Task: estimate the ωB97M-V//ωB97X-D3(BJ) result for the gas-phase dissociative electron attachment e⁻ + ZrMeCl2 → ZrCl2⁻ + CH3 (remark: not checked against measurements).
Answer: Eth (thermochemical, 0 K) 1.62 eV

Q: What does DFT (r2SCAN) give for an O atom (bonded to 2 In and 1 Ga; 3.81 Å from the defect) (the higher in coupling of 2 such) at an O vacancy holding two H (charge 0; as two H on metals; the missing O was bonded to 3 In; nearest metals In at 2.1 Å, In at 2.1 Å, In at 2.1 Å, Ga at 3.2 Å and Zn at 3.7 Å) in amorphous In-Ga-Zn oxide (In:Ga:Zn = 1:2:1) (remark: such values missed their lab check; a learned potential made the glass)?
A: The electric quadrupole coupling constant C_Q of the O-17 nucleus is 5.00 MHz and the EFG asymmetry parameter η is 0.62.

Q: What does harmonic transition-state theory on RPBE//rev-vdW-DF2 give for breakdown of Zn(C2H5)Cl already adsorbed on nickel (111) into ZnCl* and C2H5* (remark: only an estimate, as no saddle converged; a reactant or product has no intact minimum)?
A: The 300 °C reverse rate constant per site at unit coverages, log10(k/s⁻¹) is 5.1.

Q: What does r2SCAN on r2SCAN+rVV10 geometries give for one He atom in OSG (SiCOH) with one methyl group per three Si atoms (modeled as Si30C10O55H30) (at one cell's lowest site, centred 2.87 Å from the nearest atom of the undisturbed glass, closest contact He to H 2.88 Å) (remark: not checked against measurements; the glass is a bond-switching model)?
A: The gas insertion energy E_ins (w.r.t. the free gas, negative for binding) is 0.00 eV.

Q: What does HSE06 ΔSCF on r2SCAN+rVV10 geometries give for a P atom (in F4P; bonded to 4 F, and to O of the surface) of reacted PF5 (split into F4HOP (with OH from the slab, with no bond to the surface) and F (on Si)) on α-cristobalite SiO2(101) surface with 4.9 single silanol groups per nm² (coverage 0.61 per nm²) (remark: not checked against measurements; other products may be lower)?
A: The ΔBE(P 2p3/2) vs. gas-phase PF5 (reference P bonded to 5 F) is -2.00 eV.

Task: estimate the detailed balance with unit sticking on rev-vdW-DF2 result for a CH3CH2CH2CH3 surface species on NiSi(010) with Ni and Si in the outermost layer (axis lengths b < a < c) (remark: this method missed its lab check on binding energies).
Answer: log10 k_des (s⁻¹) at 200 °C 11.6, log10 k_des (s⁻¹) at 300 °C 12.2 and log10 k_des (s⁻¹) at 400 °C 12.6

Q: What does DFT-LDA give for anatase TiO2 with 1 Sc for Ti and 1 interstitial Li in 8 formula units (lowest arrangement found, stress-free, space group Cmm2, the ideal anatase cell's axes a ≤ b, single domain at 0 K and fixed strain) (remark: the same calculation in r2SCAN+rVV10 missed its lab check; functionals disagree over twofold along one direction; functionals give different space groups; the cell is polar, so this may be a frozen ferroelectric's response)?
A: The mean zero-frequency dielectric permittivity ε(0) is 99.8, the a-axis static dielectric constant is 164, the static permittivity in the b direction is 112 and the static dielectric tensor component εcc is 23.5.

Task: estimate the hybrid DFT (HSE06) result for Al on Ti's site in tetragonal SrTiO3 in I4/mcm (charge +1, spin 1, about C1 symmetry, nucleus: Sr with 12 O at 2.66 to 2.86 Å, 2.84 Å from the atom with the most spin) (remark: some of the distortion may be the host's own; the isotropic part lacks core polarization).
Answer: smallest-magnitude principal value of the ⁸⁷Sr hyperfine tensor 2.81 MHz, ⁸⁷Sr A-tensor principal component (second largest in magnitude) 3.20 MHz and ⁸⁷Sr A-tensor principal value A3 (ordered by increasing magnitude) 3.40 MHz

Task: estimate the transition-state theory on optB88-vdW//r2SCAN+rVV10 result for the reaction [C2H5S]* + MoO2Cl2 → Cl* + [C2H5S]MoO2Cl* at a full inhibitor layer of ethanethiol (bound by EtSH → C2H5S* + ½ H2; 5.9 per nm²) on bare Mo(110) (1.54 nm² cell, gas at 10 Pa) (remark: not checked against measurements; from a constrained structure, not a true saddle; its electronic state is in doubt; the adsorbed precursor is ionized, so this holds only at about one per cell; the product can fall back, so it assumes a further step that takes 1 s; the top may be a constrained point on the way into the layer; with estimated vibrations).
Answer: base-10 logarithm of the per-site net rate in s⁻¹ at 250 °C, assuming no competing reactions -3.4, base-10 logarithm of the per-site net rate in s⁻¹ at 400 °C, assuming no competing reactions -5.6 and base-10 logarithm of the per-site net rate in s⁻¹ at 550 °C, assuming no competing reactions -7.2

Q: What does r2SCAN+rVV10 give for P42/nmc-phase HfO2 with 6.25% Al and 6.25% Y cation substitution, compensated by vacancies on 3.12% of the O sites (stress-free, one quasi-random Hf28Al2Y2O62 cell) (remark: not checked against measurements; the tetragonal cell is distorted, and is tetragonal only on average)?
A: The min(apc, bpc, cpc) is 5.076 Å, the intermediate pseudocubic lattice constant is 5.081 Å and the longest edge of the pseudocubic cell is 5.134 Å.

Q: What does rev-vdW-DF2 give for AlCl3 on Al-terminated Al3Ta(110)?
A: The vibrational zero-point energy change accompanying adsorption is 0.01 eV, the net Bader charge of the adsorbate is -1.00 e, the ΔΦ upon adsorption (1 adsorbate per 1.4 nm²) is 0.56 eV and the highest unscaled harmonic adsorbate frequency ω_max is 449 cm⁻¹.

Q: What does B3LYP-D4/C-PCM give for the first intermediate in the aqueous cleavage of the Si-O bond of Si(OSiH3)3-OH (a cluster model of SiO2) by HF with H3PO4 (3 further explicit waters, etchant at 1 mol/L, its parts already together, associative path; at this point: adduct)?
A: The silicon–oxygen separation along the bond to the leaving group is 1.704 Å, the d(Si–F) of the new bond is 1.743 Å and the angle between the newly formed bond and the leaving-group bond is 88 deg.

Q: What does r2SCAN with HSE06 band edges give for a vanadium dopant on a calcium site in fluorite calcium fluoride (remark: less sure for a partly filled d or f shell; the host's gap may be too narrow; this method missed its lab check)?
A: The E(+/2+) - E_VBM is 2.23 eV, the E_CBM - E(+/2+) is 7.22 eV, the E(0/+) - E_VBM is 5.63 eV, the E_CBM - E(0/+) is 3.81 eV, the E(-/0) - E_VBM is 8.64 eV and the E_CBM - E(-/0) is 0.81 eV.

Task: estimate the DFT (r2SCAN) result for a nitrogen interstitial (N_i) in C (carbon) in Fd-3m (in its lowest form at each charge).
Answer: P_min (q = 0), lowest principal value of the elastic dipole tensor Pij (P > 0 for expansion) 11.6 eV, intermediate principal elastic dipole component, charge 0 (sign convention: positive = expansive) 13.4 eV and elastic dipole tensor, max. principal value (q = 0, > 0 for expansion) 60.0 eV

Task: estimate the hybrid DFT (HSE06) result for a near-interface Si dangling bond with three O neighbours in SiO2/Si(001) (model 3) (3.6 Å into the amorphous SiO2 from interface 2) (remark: one site in one model; this method missed its lab check).
Answer: trap energy ET − EV for the +1/0 transition, referenced to the Si valence band 0.08 eV

Q: What does scalar-relativistic CCSD(T) give for an isolated pair of neutral B and Hg atoms (lowest electronic state found, relative to the separate atoms) (remark: not checked against measurements)?
A: The pair potential V(r) at r = 0.5 Å is 657.9 eV, the pair potential V(r) at r = 0.6 Å is 380.8 eV, the pair potential V(r) at r = 0.7 Å is 224.2 eV, the pair potential V(r) at r = 0.8 Å is 133.8 eV, the pair potential V(r) at r = 0.9 Å is 81.81 eV and the pair potential V(r) at r = 1 Å is 51.29 eV.

Q: What does DFT (r2SCAN) give for an O atom (neighbours Ga at 1.83 Å (which has 3 O), Zn at 2.03 Å (5 O), In at 2.20 Å (6 O), In at 2.64 Å (6 O); 2.82 Å from the defect) at an O vacancy (charge +1; the missing O was bonded to 2 In, 1 Ga and 1 Zn; nearest metals Ga at 1.9 Å, In at 2.4 Å, In at 2.5 Å, Zn at 2.5 Å and In at 3.6 Å) in amorphous 3:1:1 indium-gallium-zinc oxide (remark: not checked against measurements; a learned potential made the glass; it may ionize in a larger cell; this form is never the stable one in HSE06)?
A: The contact hyperfine parameter for O-17 is -48.6 MHz, the ¹⁷O hyperfine principal value (smallest in magnitude) is -41.3 MHz, the ¹⁷O hyperfine tensor eigenvalue of second-largest magnitude is -41.4 MHz and the ¹⁷O hyperfine principal value (largest in magnitude) is -63.2 MHz.

Task: estimate the optB88-vdW//r2SCAN+rVV10 result for the reaction Hf(NMe2)4 → C8H23HfN4* + H* (by C-H scission; Hf(NMe2)4 = tetrakis(dimethylamido)hafnium) on bare WC(0001), ending in W (0.88 nm² cell) (remark: r2SCAN+rVV10 missed its lab check on barriers; crowded by its periodic images).
Answer: activation energy from the adsorbed state 0.65 eV and transition-state energy relative to the separated reactants -2.95 eV

Task: estimate the DFT (PBEsol) result for Pca2_1 ZrO2:Sn with 6.25% Sn on the cation sublattice and 3.12% uncompensated O vacancies on the O sublattice (stress-free, one quasi-random Zr30Sn2O62 cell, uniform polarization reversal with oxygen crossing the cation planes, through Pbcm) (remark: not checked against measurements).
Answer: ΔEsw (switching barrier) 116.5 meV per formula unit, E_reversed − E_initial (dopants fixed in place) 0.0 meV per formula unit and spontaneous polarization Ps (half the switched charge along c) 65.3 μC cm⁻²

Q: What does LDA on r2SCAN+rVV10 geometries give for a slab model of the monoclinic ZrO2 (-101) surface (P21/c, free-standing, 8 cation layers) (with 2 × (O replaced by 2 F) on each face per 35 Å² cell) (remark: not checked against measurements)?
A: The surface energy per unit area (mean of both faces, relative to the crystal and free HF and H2O at 0 K) is -0.5 J/m2, the energy with respect to the bulk monoclinic (P21/c) phase and isolated HF and H2O molecules at 0 K is -136.2 meV per cation, the E(products) − E(reactants) per O replaced by 2 F when the clean slab reacts with HF and liberates H2O is -2.220 eV and the vacuum-level difference ΔE_vac between the two sides (absolute value) is 0.00 eV.

Q: What does PBEsol on rescaled r2SCAN geometries give for an unsupported (111) film with a thickness of 3.91 nm, made of Al (aluminum) in Fm-3m (17 atomic layers)?
A: The electronic density of states at the Fermi energy, N(EF) is 0.401 states/(eV atom).

Task: estimate the hybrid DFT (HSE06) result for a lead dopant on a gallium site (Pb_Ga) in GaN (gallium nitride) (net spin 0 μB at charge +1 and 1 μB at charge 0) (remark: from an extrapolated curve; such values missed their lab check).
Answer: Franck–Condon energy EFC in final charge state 0, from the ground-state geometry of initial charge state +1 0.62 eV and SHR in charge state 0, from the geometry of charge state +1 10

Q: What does r2SCAN+rVV10 give for SiH2Br2 adsorbed on the clean Cu(111) surface (coverage 1.14 per nm², intact) (remark: at best metastable, as a reacted form is lower in r2SCAN+rVV10)?
A: The energy cost of deforming the surface to its adsorbed geometry is 0.07 eV, the energy cost of distorting the adsorbate from its free geometry to its adsorbed geometry is 1.59 eV, the adsorbate-slab interaction energy, excluding deformation energies is -2.60 eV, the nonlocal dispersion component of E_ads is -0.47 eV, the change in vibrational zero-point energy (ZPE) due to adsorption is -0.07 eV and the highest harmonic ν̃ of the adsorbate is 1468 cm⁻¹.

Q: What does r2SCAN+rVV10 give for AlCl3 adsorbed on Si0.5Ge0.5(100)-(2×1), with one H on each dimer atom (coverage 0.82 per nm², intact) (remark: not checked against measurements; one random arrangement of the alloy)?
A: The adsorption energy using one-half the total energy of free Al2Cl6 as the zero is -0.10 eV.